According to r2SCAN, the Lu_Hf–Ti_Hf pair in monoclinic hafnium dioxide (q = -1) (remark: such values missed their lab check, which had only other elements) has an initial-state Hf 4f core-level shift ΔEB with respect to the perfect crystal for the atom at 3.1 Å from the defect centre of -0.16 eV.